wurtzite gallium nitride (P6₃mc), calcium–phosphorus defect pair (Ca_Ga–P_N), most stable configuration of each charge state by HSE06 (remark: its two charges lie on unlike sites or axes; not checked against measurements) -> trap level E_t − E_v (0/1+) 1.07 eV, d(E_T − E_V)/dp, +1/0 level 1 meV/GPa, linear pressure coefficient of E_CBM − ε(+1/0) 37 meV/GPa
Al(CH3)3 adsorbed on Al-terminated Al3Ta(110) precovered with 5.7 I per nm², 1.4 nm² cell by optB88-vdW//rev-vdW-DF2 (remark: a rough estimate, and no saddle) -> penetration barrier through the adlayer, relative to the gas-phase molecule 0.15 eV
gaseous Cu(NH2)(acac), name: (acetylacetonato)(amido)copper by G0W0@ωB97X-D3(BJ)//ωB97X-D3(BJ) (remark: not checked against measurements) -> E_B of occupied level 13 (numbered from the HOMO, degenerate levels grouped) 11.5 eV, E_B of occupied level 14 (numbered from the HOMO, degenerate levels grouped) 11.5 eV, E_B of occupied level 15 (numbered from the HOMO, degenerate levels grouped) 12.5 eV, E_B of occupied level 16 (numbered from the HOMO, degenerate levels grouped) 12.7 eV, E_B of occupied level 17 (numbered from the HOMO, degenerate levels grouped) 12.7 eV, E_B of occupied level 18 (numbered from the HOMO, degenerate levels grouped) 13.1 eV
SiO₂ (amorphous, Si:OH = 6:1, model formula Si₃₆O₇₅H₆), reaction Si-OH + H2S → Si-SH + H2O of one molecule with one Si-OH bond, one typical bond, r(Si–O) = 1.61 Å, CN(attacked Si) = 4 O, CN(leaving O) = 1 H + 1 Si, θ at O = 120° relative to the bond by PBE0-D3(BJ) on r²SCAN+rVV10 geometries (remark: the same calculation in r2SCAN+rVV10 missed its lab check on reaction energies; the glass is a bond-switching model) -> reaction energy ΔE (from the isolated molecule and bare glass, byproduct released as gas, negative if favorable) 0.53 eV
near-interfacial C_i defect in the SiO₂-on-4H-SiC(11̄00) structure, 5.7 Å deep in a-SiO₂ from interface 1, coordination 1 O + 1 Si (q = +2), 1 O + 2 Si (q = -2) by r2SCAN (remark: one site in one model; one charge is only metastable; includes a wider rearrangement of the stack; its depth differs with its charge; the same calculation in HSE06 missed its lab check) -> trap energy E_T − E_V for the +2/+1 transition, with E_V of 4H-SiC -0.11 eV, trap energy E_T − E_V for the +2/0 transition, with E_V of 4H-SiC -0.01 eV
HZO (Pc), oxygen interstitial, total magnetic moment 1 μB for q = -1 and 0 μB for q = -2 by r2SCAN (remark: one charge is never the lowest (negative U); the host also self-traps holes; from an extrapolated curve; such barriers missed their lab check, and real ones can be far lower) -> ΔE_b for hole capture, q = -2 (classical, from potential energy curves along the configuration coordinate) 0.00 eV, ΔE_b for h⁺ capture (Marcus), initial charge state -2 0.02 eV
a-InGaZnO (In:Ga:Zn = 2:1:2), O atom (neighbours Zn at 1.92 Å (which has 4 O), Zn at 1.95 Å (4 O), Zn at 1.96 Å (4 O), In at 2.13 Å (5 O)), quenched structure 5, no defects, broadening of 1 eV, energy axis shifted so the ZnO peak matches experiment by LAK with a full core hole on r²SCAN geometries (remark: such values missed their lab check; a learned potential made the glass) -> O K-edge XANES onset energy at σ = 0.25 Mb 532.17 eV, centroid energy of the O K-edge absorption spectrum between 528 and 548 eV 538.96 eV, E_peak (O K-edge XAS, peak 1 of 4) 533.9 eV, O K-edge photoabsorption peak location (no. 2 of 4) 537.0 eV, energy of the 3rd of 4 absorption maxima at the oxygen K edge 539.2 eV, photon energy of the 4th of 4 absorption maxima at the oxygen K edge 544.1 eV
the reaction Ru(acac)3(g) + 2 CH3OH(g) → Ru(s) + Hacac(g) + 9/2 CH3CHO(g) + 3/2 CH2CO(g), Hacac: acetylacetone (enol), acac: acetylacetonate by ωB97M-V with measured sublimation enthalpies (remark: this method missed its lab check) -> ΔH_r at 298 K 2.38 eV
trinickel silicide (Pm3̄m), Cu dissolved, Δμ_i ≤ 0 and vacancy E_f ≥ 0 as the only bounds on the rich limits, no limits from other compounds by RPBE on r²SCAN geometries (remark: the same calculation in r2SCAN missed its lab check; this route is in doubt) -> Q (V_Ni mechanism, equilibrium, Ni-rich, from the most stable site) 2.29 eV, Q (V_Ni mechanism, equilibrium, Si-rich, from the most stable site) 1.71 eV
wurtzite AlN (P63mc), Ca on Al's site next to interstitial H, charge -1, spin 1/2, about Cs symmetry, nucleus: Ca with 4 N at 2.19 to 2.24 Å and 1 H at 2.27 Å, part of the defect, 2.27 Å from the atom with the most spin by r²SCAN on HSE06 geometries (remark: this charge is never the stable one; the isotropic part lacks core polarization) -> isotropic ⁴³Ca hyperfine coupling a 2.43 MHz, anisotropic ⁴³Ca hyperfine constant b (A∥ = a + 2b) 0.03 MHz
CuCl(110), reaction Cu(TMEDA)* + Cl* → Cu vacancy + CuCl(TMEDA)(g) (TMEDA = tetramethylethylenediamine) at a top Cu atom (originally bonded to 3 Cl), 1.60 nm² cell by r²SCAN+rVV10 (remark: not checked against measurements; the whole slab distorted, so it may not be the real surface) -> E_des(etch product) 2.21 eV
a single Mn adatom at a close-packed step of Ag(100) by transition-state theory on RPBE with r²SCAN+rVV10's prefactor (remark: the same calculation in r2SCAN+rVV10 missed its lab check on barriers; the prefactor is assumed, and may be tenfold off) -> step-edge exchange rate per path for adatom descent at 25 °C 3.7e+08 s⁻¹, step-edge exchange rate per path for adatom descent at 100 °C 2.3e+09 s⁻¹, step-edge exchange rate per path for adatom descent at 250 °C 1.9e+10 s⁻¹, step-edge exchange rate per path for adatom descent at 400 °C 6e+10 s⁻¹
a-InGaZnO₄ (low density, 5.24 g/cc), Ga atom (bonded to 4 O; 2.79 Å from the defect) at an O vacancy with one H 4.2 Å away (charge -1; as H on metal; the missing O was bonded to 2 In and 1 Zn; the metals nearest to the vacant site are In at 1.6 Å, In at 1.8 Å, Zn at 2.2 Å, Zn at 2.6 Å and In at 3.4 Å) by r2SCAN (remark: such values missed their lab check; a learned potential made the glass; metals trap two of the electrons, and in HSE06 such forms are almost never as stable as charge +1) -> C_Q (e²qQ/h) of ⁷¹Ga 20.5 MHz, electric field gradient asymmetry parameter 0.67
a-InGaZnO (In:Ga:Zn = 4:1:1), O atom (bonded to 3 In and 1 Zn; 3.91 Å from the defect) at an O vacancy with one H 3.5 Å away (charge -1; as H on metal; the missing O was bonded to 2 In and 1 Ga; the metals nearest to the vacant site are In at 1.7 Å, In at 1.8 Å, In at 2.1 Å, In at 3.0 Å and In at 3.6 Å) by r2SCAN (remark: such values missed their lab check; a learned potential made the glass; it may ionize in a larger cell; metals trap two of the electrons, and in HSE06 such forms are almost never as stable as charge +1) -> ¹⁷O quadrupole coupling constant (C_Q) 2.42 MHz, electric field gradient asymmetry parameter 0.85
a-In-Ga-O (cation ratio In:Ga = 1:2), Ga atom (bonded to 4 O; 2.47 Å from the defect) at interstitial H (charge -1; as a hydroxyl; nearest metals Ga at 2.4 Å, Ga at 2.4 Å, Ga at 2.5 Å, Ga at 2.7 Å and In at 2.9 Å) by r2SCAN (remark: such values missed their lab check; a learned potential made the glass; metals trap two of the electrons, and in HSE06 such forms are almost never as stable as charge +1; includes a lasting rearrangement of the glass) -> C_Q (e²qQ/h) of ⁷¹Ga -11.2 MHz, electric field gradient asymmetry parameter 0.81
amorphous In-Zn oxide (In:Zn = 1:5), Zn atom (bonded to 4 O at 1.91 to 2.08 Å), defect-free, quenched sample 3 by r²SCAN with semicore states (remark: such values missed their lab check; a learned potential made the glass; the sign means little, as η is near 1) -> zinc-67 quadrupolar coupling C_Q 16.1 MHz
NiAl (Pm-3m), I trapped at a vacancy of Ni by r²SCAN+rVV10 on rescaled r²SCAN geometries (remark: not checked against measurements; the lowest interstitial has a host atom off its site, which may take a high barrier to reach; the small cell strains the interstitial, raising its energy) -> log10 of the vacancy concentration per host atom required to trap 50% of the I at 100 °C -57.1, log10 of the vacancy concentration per host atom required to trap 50% of the I at 400 °C -30.9, log10 of the vacancy concentration per host atom required to trap 50% of the I at 800 °C -18.8
a-In-Ga-O (cation ratio In:Ga = 1:1), O atom (bonded to 3 In; 3.25 Å from the defect) at interstitial H (charge -1; as H on metal; nearest metals Ga at 1.8 Å, In at 2.1 Å, In at 2.3 Å, In at 3.0 Å and Ga at 3.3 Å) by r2SCAN (remark: such values missed their lab check; a learned potential made the glass; usually not the lowest form at this charge) -> ¹⁷O quadrupole coupling constant (C_Q) 4.89 MHz, electric field gradient asymmetry parameter 0.69
gaseous SeCl(OtBu), name: (tert-butoxo)chloroselenium by binary-encounter-Bethe (BEB) theory on Hartree-Fock orbitals with an ωB97M-V threshold (remark: not checked against measurements) -> total electron impact ionisation cross-section at 10 eV 0.299 Å², total electron impact ionisation cross-section at 12 eV 0.741 Å², total electron impact ionisation cross-section at 15 eV 2.19 Å², total electron impact ionisation cross-section at 20 eV 6.15 Å², total electron impact ionisation cross-section at 30 eV 12.1 Å², total electron impact ionisation cross-section at 50 eV 17.2 Å²
substitutional nitrogen (N_O) near the interface in an amorphous HfO₂-on-InGa₃Zn₂O₈ stack, both layers amorphous, a-InGa₃Zn₂O₈ side, 0.6 Å from interface 1, local coordination 1 Ga + 1 Hf + 1 Zn by HSE06 (remark: one site in one model; one charge is only metastable; the glass itself may hold the carrier; includes a wider rearrangement of the stack; not converged with the cell's size; this method missed its lab check) -> (+1/0) charge transition level above the a-InGa₃Zn₂O₈ VBM 3.09 eV, energy from the +1/0 transition level up to the amorphous InGa₃Zn₂O₈ CBM -0.23 eV, (+1/0) charge transition level above the a-HfO₂ VBM 2.55 eV, energy from the +1/0 transition level up to the amorphous HfO₂ CBM 3.01 eV
a-InGaZnO (In:Ga:Zn = 1:4:1), In atom (bonded to 6 O; to 5 O without the defect; 3.54 Å from the defect) at interstitial H (charge -1; as H on metal; nearest metals In at 1.8 Å, In at 3.0 Å, Ga at 3.1 Å, Ga at 3.2 Å and Ga at 3.2 Å) by HSE06 on r²SCAN geometries (remark: such values missed their lab check, which had only other elements; a learned potential made the glass; usually not the lowest form at this charge; includes a lasting rearrangement of the glass) -> nuclear quadrupole interaction constant C_Q(¹¹⁵In) -219 MHz
F at the fcc Cu Σ27(115)[11̄0] symmetric tilt grain boundary, solute at its minimum-energy site, area per solute 1.00 nm² by r2SCAN -> shortest F-Cu distance from the solute 2.15 angstrom, Bader charge of solute F -0.75 e, Voronoi polyhedral volume of the F solute atom 11.7 Å3
the reaction CHCN* → CHC* + N* on Al/Cu-terminated θ-CuAl2(101) by r²SCAN+rVV10//rev-vdW-DF2 (remark: not checked against measurements; the surface itself rearranges) -> ΔE of reaction with adsorbates at infinite separation -0.02 eV
HI* → H* + I* on I-precovered Mo(321) (6.3 I atoms/nm²), 1.11 nm² surface supercell by optB88-vdW//rev-vdW-DF2 (remark: the same calculation in rev-vdW-DF2 missed its lab check on clean surfaces' barriers; the clean surface's value is doubtful) -> transition-state energy relative to that on the clean surface, both referenced to the gas phase 0.43 eV
a-InGaZnO (In:Ga:Zn = 1:1:2), O atom (bonded to 1 In, 1 Ga and 1 Zn; 3.41 Å from the defect) at an O vacancy holding two H (charge +2; as one H on metal and a hydroxyl; the missing O was bonded to 1 Ga and 2 Zn; nearest metals Ga at 1.9 Å, Zn at 2.0 Å, Zn at 2.5 Å, Ga at 3.3 Å and Zn at 3.4 Å) by r2SCAN (remark: such values missed their lab check; a learned potential made the glass; the sign means little, as η is near 1) -> ¹⁷O quadrupole coupling constant (C_Q) 4.57 MHz, electric field gradient asymmetry parameter 0.98
clean monoclinic ZrO₂(001), ordered monolayer of the amine C6H7N (R-NH2 → RNH2*, R = phenyl), areal density 3.73 nm⁻², 1-molecule supercell by rev-vdW-DF2 -> mean molecule–substrate bond count 1 per molecule, adsorbate–surface N–Zr bond length 2.43 angstrom
ordered inverse spinel zinc orthostannate (P4₁22), molybdenum in an interstitial position by r2SCAN -> Q_Bader(Mo), q = +6 2.84 e, Q_Bader(Mo), q = +5 2.59 e
clean m-HfO₂(1̄11), N atom (in C4H13N2Si; bonded to 2 C and Si, and to Hf of the surface; one of 2 alike) of the adsorbed product of the step SiH(NMe2)3 → SiH(NMe2)2* + NMe2*, adsorption density 0.76 nm⁻² by r²SCAN ΔSCF on r²SCAN+rVV10 geometries (remark: not checked against measurements; the product may have lower forms) -> N 1s binding energy shift with respect to N bound to 2 C and one Si in gaseous tris(dimethylamino)silane 1.20 eV, initial-state term of the nitrogen 1s core-level shift (CLS), taking nitrogen bonded to 2 C and Si in an isolated SiH[N(CH₃)₂]₃ molecule as zero 2.50 eV, final-state effect in the N 1s core-level binding energy shift with respect to N coordinated to 2 C and Si in gas-phase 3DMAS -1.30 eV
the aqueous cleavage of the Si-Cl bond of Si(SiH3)3-Cl (a cluster model of silicon after a halogen's etch) by acid hydrolysis with H3O⁺, 2 further explicit waters, etchant at 1 mol/L, associative path by PBE0-D3(BJ)/SMD//B3LYP-D4 (remark: this method missed its lab check; no saddle was found, so a constrained structure stands in for it; probably too high, as the hydronium must stay beside the bond) -> free energy of the Si–O bond-forming transition state TS1 relative to the isolated reactants at 25 °C 80.3 kJ/mol, ΔG(TS2, Si–Cl cleavage + H transfer) vs. separated reactants at 25 °C 84.2 kJ/mol
second transition state in the aqueous cleavage of the Ga-O bond of Ga(OH)2(H2O)-OIn(OH)2(H2O) (a cluster model of an oxide of In, Ga, Zn or Sn, such as IGZO or ITO) by H2O2 (keeping its O-O bond), 3 further explicit waters, etchant at 1 mol/L, a path on which the metal first binds the new group; at this point: Ga-O breaks by B3LYP-D4/C-PCM -> unsigned wavenumber of the imaginary mode 58 cm⁻¹
Ni substituting for Ru at the Σ5 (210)[001] symmetric tilt grain boundary in CsCl-type RuAl, 0.84 solute atoms per nm² by r2SCAN (remark: the solute's site lies off the boundary plane) -> minimum Ni-Al distance 2.42 angstrom, minimum Ni-Ru distance 2.77 angstrom, GB expansion along the plane normal, referenced to the clean GB -0.01 angstrom
orthorhombic Pmc2₁ MgZnO₂ with Al at 1.3×10²¹ cm⁻³ on 6.25% of Mg sites, periodically doped ordered alloy, neutral impurities, r2SCAN cell parameters from before doping, excluding SOC by HSE06 on r²SCAN geometries (remark: this method missed its lab check) -> calculated Δ(E_C − E_V) of the pristine host with the same density n of jellium-compensated electrons -0.164 eV, optical gap widening in a charged cell of the undoped host with as many extra electrons and a uniform positive background 0.994 eV, optical mass of the pristine host at the same free-electron density with compensating jellium 0.473 mₑ, unscreened plasma frequency of the undoped host with the same number of electrons in a jellium background 1.96 eV